Simulation summary

a half-Heusler NaCdAs(110) slab (t_film = 4.6 Å) was studied in LDA, where its conduction band minimum below the vacuum level equals 2.8 eV.

Within r2SCAN, an orthorhombic AgCu5(110) slab in No. 38 (t_film = 5.5 Å) is found to have a surface formation energy of 1.5 J/m2.

Within r2SCAN+rVV10, a substitutional Cd impurity at the Zn site (site 1 of 4) in monoclinic MgZn7O8 in No. 12 (1-in-21 replacement) is found to have a computed widest DOS gap near the Fermi level EF of 1.747 eV and a computed E_LUMO − E_HOMO of 1.747 eV.

Within LDA, Mo substituting for Ge in L12 Ni3Ge in Pm-3m (1 in 8) (remark: doubtful: it includes the strain energy of another functional's geometry) is found to have a substitution energy E_sub of 1.3 eV.

A substitutional Hg impurity at the Ga site (site 1 of 3) in monoclinic InGa3As4 in No. 6 (1-in-12 replacement) was studied in HSE06, where its substitution energy E_sub equals 1.7 eV.

a trigonal PtAg2(10-11) slab in No. 164 (t_film = 4.6 Å) was studied in MGGAC, where its density of states within about 0.2 eV of the Fermi energy equals 0.443 states/eV per atom.

Within PET-OMat-S (machine-learned potential), a substitutional Hg impurity at the Al site (next to 3 Al and 5 Au) in orthorhombic Sr2Au5Al5 in No. 47 (1-in-10 replacement) is found to have a substitution energy E_sub of 0.6 eV.

Within PET-OMAD-S (machine-learned potential), the (001) surface of Sc3Se2S2 in C2/m (12.8 Å film) is found to have a surface formation energy of 0.5 J/m2.

monoclinic Cu2HfSe2Te in No. 12 was studied in PET-OMat-S (machine-learned potential) (remark: without LO-TO splitting), where its highest optical phonon frequency at Γ equals 237 cm-1.

Within HSE06, tetragonal Sr2Pd4P3Sb in No. 115 is found to have a density of states within about 0.4 eV of the Fermi energy of 0.388 states/eV per atom.

A slab cut parallel to the (11-20) plane of TlCdInBr6 (~10 Å thick, outermost Br replaced by I) was studied in r2SCAN, where its ionization potential (IP) equals 6.8 eV.

a trigonal Mg6RhAg2(10-10) slab in No. 164 (t_film = 8.0 Å) was studied in HSE06, where its computed band gap Eg equals 0.0 eV.

Within SevenNet-0 (machine-learned potential), an orthorhombic YSc2PtGa3Ge2(010) slab in No. 38 (t_film = 11.9 Å) is found to have a surface formation energy of 0.9 J/m2.

Within LDA, a trigonal W2TiSiC4(11-20) slab in No. 156 (t_film = 8.0 Å) (remark: doubtful: the gap is so narrow that the bands may be crossed or inverted) is found to have a computed smallest direct gap of 0.096 eV.

Within BEEF-vdW, a neutral P vacancy (site 4 of 4) in In4P2AsSb in Pm (32-atom cell, from the pure elements) (remark: doubtful: it includes the strain energy of another functional's geometry) is found to have a formation energy of 1.7 eV.

Within PBEsol, a tetragonal NbMoN(101) slab in No. 129 (t_film = 11.4 Å) is found to have a work function Φ of 4.3 eV.

Within PBEsol, the (010) surface of Cd3HgSe4 in Pmn21 (14.9 Å film) is found to have a computed band gap Eg of 0.7 eV.

Within r2SCAN, a substitutional Sn impurity at the P site (site 3 of 3) in triclinic Na2Ge3P3 in No. 2 (1-in-18 replacement) is found to have a c lattice constant of 11.41 angstrom and a per-atom volume change ΔV/V0 of 1.014 %.

Within PBEsol, Y2CoAl4Ge2 in I4/mmm is found to have a density of states within about 0.2 eV of the Fermi energy of 0.250 states/eV per atom.

The (010) surface of AgSn5 in Cmmm (14.7 Å film) was studied in WC (remark: doubtful: it includes the strain energy of another functional's geometry), where its surface formation energy equals 0.4 J/m2.

Within r2SCAN+SOC, a cubic MgPdAuZn(110) slab in No. 216 (t_film = 13.3 Å) is found to have a surface formation energy of 1.1 J/m2.

Within HSE06, the (001) surface of Pd3Ag2Sn in P2/m (20.8 Å film) is found to have a density of states within about 0.2 eV of the Fermi energy of 0.261 states/eV per atom.

Within HSE06, the (11-20) surface of Y2InP in R-3m (7.7 Å film) is found to have a work function Φ of 3.0 eV.

rhombohedral ScHf2Zr4 in No. 166 was studied in HSE06, where its computed band gap Eg equals 0.0 eV.